gaseous Ge(CH2Ph)Cl3⁻, doublet, anion of: (benzyl)trichlorogermane / ωB97X-D3(BJ) / ZPVE: 3.336 eV
gaseous CoH2, name: cobalt dihydride / ωB97X-D3(BJ) / ZPVE: 0.279 eV
gaseous Mo(MeCp)2, name: bis(methylcyclopentadienyl)molybdenum / ωB97X-D3(BJ) / ZPVE: 6.108 eV
gaseous SiCl2(NH3)⁻, doublet, in loosely held pieces, anion of: amminedichlorosilicon / ωB97X-D3(BJ) / ZPVE: 1.042 eV / lowest normal-mode frequency (harmonic): 44 1/cm / highest normal-mode frequency (harmonic): 3580 1/cm